Task: estimate the r²SCAN + T-matrix and Boltzmann transport result for zinc-site platinum in zinc oxide (neutral, 2 unpaired electrons, Pt relaxed off the site, 1e20 defects/cm³, averaged over directions) (remark: this method missed its lab check; leaves out scattering by the defect's spin or reorientation; rough, as an atom is too loosely held to be harmonic).
Answer: lattice thermal conductivity at 200 K 29.7 W/(m K), lattice thermal conductivity at 400 K 18.7 W/(m K) and lattice thermal conductivity at 600 K 13.2 W/(m K)

Task: estimate the r²SCAN + T-matrix and Boltzmann transport result for gallium-site strontium in indium gallium zinc oxide [R3m] (ordered model, charge -1, no free-carrier scattering, 1e20 defects/cm³, averaged over directions) (remark: this method missed its lab check on dopants that give free carriers; the defect's scattering is probably a little low; the real, disordered material conducts heat much less well).
Answer: lattice thermal conductivity at 200 K 28.7 W/(m K), lattice thermal conductivity at 400 K 13.5 W/(m K) and lattice thermal conductivity at 600 K 8.89 W/(m K)

Task: estimate the PBEsol (partly with r²SCAN force constants) + T-matrix and Boltzmann transport result for boron in an interstitial position in gallium nitride (charge +1, no free-carrier scattering, 1e20 defects/cm³, averaged over directions) (remark: the same calculation in r2SCAN missed its lab check on dopants that give free carriers; the defect's scattering is probably a little low).
Answer: lattice thermal conductivity at 200 K 161 W/(m K), lattice thermal conductivity at 400 K 86.8 W/(m K) and lattice thermal conductivity at 600 K 61.9 W/(m K)

Task: estimate the PBEsol (partly with r²SCAN force constants) + T-matrix and Boltzmann transport result for interstitial Fe in zinc-blende ZnSe [F-43m] (charge +1, 3 unpaired electrons, no free-carrier scattering, 1e20 defects/cm³) (remark: the same calculation in r2SCAN missed its lab check on dopants that give free carriers; the defect's scattering is probably a little low; leaves out scattering by the defect's spin or reorientation).
Answer: lattice thermal conductivity at 200 K 17.3 W/(m K), lattice thermal conductivity at 400 K 9.33 W/(m K) and lattice thermal conductivity at 600 K 6.22 W/(m K)

Q: What does PBEsol (partly with r²SCAN force constants) + T-matrix and Boltzmann transport give for silicon-site copper in zinc-blende silicon carbide (charge -1, 2 unpaired electrons, no free-carrier scattering, 1e20 defects/cm³) (remark: the same calculation in r2SCAN missed its lab check on dopants that give free carriers; the defect's scattering is probably a little low; leaves out scattering by the defect's spin or reorientation; may not be converged in the phonon mesh; rough, as its electronic state depends on the k-points; sensitive to a small gap between the defect's levels)?
A: The lattice thermal conductivity at 200 K is 118 W/(m K), the lattice thermal conductivity at 400 K is 93.8 W/(m K) and the lattice thermal conductivity at 600 K is 74.9 W/(m K).

Q: What does HSE06 (partly with r²SCAN force constants) + T-matrix and Boltzmann transport give for nitrogen-site hydrogen in beta-silicon nitride (2c (on the threefold axis) N site, charge -2, H relaxed off the site, like an interstitial beside a vacancy, no free-carrier scattering, 1e20 defects/cm³, averaged over directions) (remark: the same calculation in r2SCAN missed its lab check on dopants that give free carriers; the defect's scattering is probably a little low; this method makes the pure crystal's conductivity far too high; rough, as an atom is too loosely held to be harmonic)?
A: The lattice thermal conductivity at 200 K is 135 W/(m K), the lattice thermal conductivity at 400 K is 74.5 W/(m K) and the lattice thermal conductivity at 600 K is 53.1 W/(m K).

Task: estimate the HSE06 (partly with r²SCAN force constants) + T-matrix and Boltzmann transport result for indium-site zinc in cubic indium oxide (C2-symmetric In site, charge +3, 2 unpaired electrons, no free-carrier scattering, 1e20 defects/cm³) (remark: the same calculation in r2SCAN missed its lab check on dopants that give free carriers; the defect's scattering is probably a little low; leaves out scattering by the defect's spin or reorientation; rough, as an atom is too loosely held to be harmonic).
Answer: lattice thermal conductivity at 200 K 12.1 W/(m K), lattice thermal conductivity at 400 K 6.85 W/(m K) and lattice thermal conductivity at 600 K 5.06 W/(m K)

Q: What does r²SCAN + T-matrix and Boltzmann transport give for a vacancy on O's site in monoclinic ZrO2 [P21/c] (threefold O site, neutral, 1e20 defects/cm³, averaged over directions) (remark: this method missed its lab check; the change in the bonds probably reaches beyond the atoms calculated; the host's anharmonic force constants fit less well than usual; a lower structure may have been missed; this charge state may not be the stable one)?
A: The lattice thermal conductivity at 200 K is 14.5 W/(m K), the lattice thermal conductivity at 400 K is 7.37 W/(m K) and the lattice thermal conductivity at 600 K is 5.19 W/(m K).

Q: What does PBEsol (partly with r²SCAN force constants) + T-matrix and Boltzmann transport give for gallium-site iridium in monoclinic gallium oxide (octahedral Ga site, neutral, 1e20 defects/cm³, averaged over directions) (remark: the same calculation in r2SCAN missed its lab check)?
A: The lattice thermal conductivity at 200 K is 24.2 W/(m K), the lattice thermal conductivity at 400 K is 11.3 W/(m K) and the lattice thermal conductivity at 600 K is 7.48 W/(m K).

Task: estimate the PBEsol (partly with r²SCAN force constants) + T-matrix and Boltzmann transport result for antimony vacancies in gallium antimonide (charge +1, no free-carrier scattering, 1e20 defects/cm³) (remark: the same calculation in r2SCAN missed its lab check on dopants that give free carriers; the defect's scattering is probably a little low; from a small supercell, whose images affect the defect strongly; the host's gap nearly or wholly closes in this functional; a lower structure may have been missed; this charge state may not be the stable one).
Answer: lattice thermal conductivity at 200 K 10.5 W/(m K), lattice thermal conductivity at 400 K 6.72 W/(m K) and lattice thermal conductivity at 600 K 5.01 W/(m K)

Task: estimate the r²SCAN + T-matrix and Boltzmann transport result for Si on In's site in wurtzite InN [P63mc] (charge +1, no free-carrier scattering, 1e20 defects/cm³, averaged over directions) (remark: this method missed its lab check on dopants that give free carriers; the defect's scattering is probably a little low).
Answer: lattice thermal conductivity at 200 K 86.7 W/(m K), lattice thermal conductivity at 400 K 46.3 W/(m K) and lattice thermal conductivity at 600 K 32.0 W/(m K)

Task: estimate the PBEsol (partly with r²SCAN force constants) + T-matrix and Boltzmann transport result for indium-site chromium in indium phosphide (neutral, 3 unpaired electrons, 1e20 defects/cm³) (remark: the same calculation in r2SCAN missed its lab check; leaves out scattering by the defect's spin or reorientation; rough, as its electronic state depends on the k-points; sensitive to a small gap between the defect's levels).
Answer: lattice thermal conductivity at 200 K 14.1 W/(m K), lattice thermal conductivity at 400 K 9.49 W/(m K) and lattice thermal conductivity at 600 K 7.12 W/(m K)

Q: What does r²SCAN + T-matrix and Boltzmann transport give for phosphorus-site chlorine in gallium phosphide (neutral, Cl relaxed off the site, 1e20 defects/cm³) (remark: this method missed its lab check; rough, as an atom is too loosely held to be harmonic)?
A: The lattice thermal conductivity at 200 K is 32.8 W/(m K), the lattice thermal conductivity at 400 K is 19.5 W/(m K) and the lattice thermal conductivity at 600 K is 14.5 W/(m K).